amorphous InGaZnO4, Ga atom (bonded to 4 O; to 5 O without the defect; 3.81 Å from the defect) at interstitial H (charge +1; as a hydroxyl; nearest metals Ga at 2.3 Å, Zn at 2.6 Å, In at 2.8 Å, In at 2.9 Å and In at 3.0 Å) by HSE06 on r2SCAN geometries (remark: such values missed their lab check; a learned potential made the glass; includes a lasting rearrangement of the glass) -> ⁷¹Ga quadrupolar coupling constant C_Q 26.8 MHz